First-principles data

Within a calculation of masses (PBEsol's bands fitted to HSE06's, with spin-orbit coupling), Mg2BaSb2 [I4/mmm, No. 139] (carriers: holes) is found to have an assured complexity factor of the holes in HSE06 of 3 and a least vertical distance from the holes' band to the next, near its edge, in HSE06 of 0.26 eV.
Within hybrid DFT (HSE06), Ga2CaN2 [P6_3/mmc, No. 194] is found to have an assured complexity factor of the holes in HSE06 of 2.4, an assured density-of-states mass of the holes in HSE06 of 0.72 mₑ, a least vertical distance from the electrons' band to the next, near its edge, in HSE06, up to 5 eV of 1.13 eV and a mean mass of the heavier carrier in HSE06 of 0.41 mₑ.